{"formula": "orthorhombic TaSn", "sg": "Cmmm, no. 65", "xc": "r2SCAN", "volume [Å³ per atom]": 23}
{"formula": "tetragonal ordered Cs0.25K0.25Rb0.5MgP", "sg": "I4mm, no. 107", "xc": "PET-OMat-S (machine-learned potential)", "volume [Å³ per atom]": 28}